Calculated properties

r2SCAN run on Ni₂Ga₂Ge (No. 164) finished: density = 7.95 g/cm³, energy above competing phases = 48 meV/atom, cohesive energy = 4.08 eV/atom, states at Fermi level = 0.25 per eV per atom